DFT results

| Formula | Symmetry | Theory | Result |
|---|---|---|---|
| monoclinic RbPuTiCl6 | C2/c | HSE | maximum absolute site-projected moment within Pu spheres 4.75 Bohr magnetons; maximum absolute site-projected moment within Ti spheres 1.52 Bohr magnetons |
| tetragonal vanadium monoarsenide (VAs) | I41md | HSE | maximum absolute site-projected moment within V spheres 1.40 Bohr magnetons |
| Co2OF3 | Cmcm | HSE | maximum absolute site-projected moment within Co spheres 2.87 Bohr magnetons; maximum absolute site-projected moment within O spheres 0.34 Bohr magnetons |
| orthorhombic TlBa2FeO5 | Cmc21 | HSE | maximum absolute site-projected moment within Fe spheres 3.73 Bohr magnetons; maximum absolute site-projected moment within O spheres 0.23 Bohr magnetons |
| monoclinic Ca2MnTa2O8 | C2/c | HSE | maximum absolute site-projected moment within Mn spheres 4.24 Bohr magnetons |
| triclinic SrLaMnSnO6 | P1 | HSE | maximum absolute site-projected moment within Mn spheres 3.33 Bohr magnetons |
| rhombohedral NiCr3O6 | R3 | HSE | maximum absolute site-projected moment within Cr spheres 2.42 Bohr magnetons; maximum absolute site-projected moment within Ni spheres 1.68 Bohr magnetons |
| cubic Ni8RhS8 | Fm-3m | HSE | maximum absolute site-projected moment within Ni spheres 1.24 Bohr magnetons; maximum absolute site-projected moment within S spheres 0.25 Bohr magnetons; maximum absolute site-projected moment within Rh spheres 0.15 Bohr magnetons |
| Mn3Cr2Nb(PO4)6 | P1 | HSE | maximum absolute site-projected moment within Mn spheres 4.14 Bohr magnetons; maximum absolute site-projected moment within Cr spheres 2.52 Bohr magnetons |
| LaCu3Ni4O12 | Im-3 | HSE | maximum absolute site-projected moment within Ni spheres 1.17 Bohr magnetons; maximum absolute site-projected moment within Cu spheres 0.11 Bohr magnetons |
| monoclinic Li3Mn3CrO8 | C2/m | HSE | maximum absolute site-projected moment within Mn spheres 3.33 Bohr magnetons; maximum absolute site-projected moment within Cr spheres 2.40 Bohr magnetons; maximum absolute site-projected moment within O spheres 0.13 Bohr magnetons |
| monoclinic Mo4O11 | Pc | HSE | maximum absolute site-projected moment within Mo spheres 1.07 Bohr magnetons; maximum absolute site-projected moment within O spheres 0.11 Bohr magnetons |
| rhombohedral NaIn2UI6 | R3 | HSE | maximum absolute site-projected moment within U spheres 2.85 Bohr magnetons |
| tavorite lithium nickel fluorosulfate | - | HSE | maximum absolute site-projected moment within Ni spheres 1.74 Bohr magnetons |
| triclinic C10H18CuN6S2 | P-1 | HSE | maximum absolute site-projected moment within Cu spheres 0.58 Bohr magnetons |
| tetragonal Sr2Ti2O5 | P4/mmm | HSE | maximum absolute site-projected moment within Ti spheres 0.25 Bohr magnetons |
| cubic NiCo4S8 | F-43m | HSE | maximum absolute site-projected moment within Ni spheres 1.30 Bohr magnetons; maximum absolute site-projected moment within S spheres 0.12 Bohr magnetons |
| monoclinic Li4CrSiO6 | C2 | HSE | maximum absolute site-projected moment within Cr spheres 1.68 Bohr magnetons |
| rhombohedral Co3TeO8 | R-3m | HSE | maximum absolute site-projected moment within Co spheres 0.98 Bohr magnetons |
| NiTiF6 | R-3 | HSE | maximum absolute site-projected moment within Ni spheres 1.77 Bohr magnetons |
| trigonal CsAgIrCl6 | P312 | HSE | maximum absolute site-projected moment within Ir spheres 0.56 Bohr magnetons |
| monoclinic MgIrO4 | P21/c | HSE | maximum absolute site-projected moment within Ir spheres 0.99 Bohr magnetons; maximum absolute site-projected moment within O spheres 0.38 Bohr magnetons |
| Mg2(O2)F5 | Cmmm | HSE | maximum absolute site-projected moment within O spheres 0.28 Bohr magnetons |
| monoclinic Ag2CrH2F8 | C2/m | HSE | maximum absolute site-projected moment within Cr spheres 2.32 Bohr magnetons; maximum absolute site-projected moment within Ag spheres 0.30 Bohr magnetons |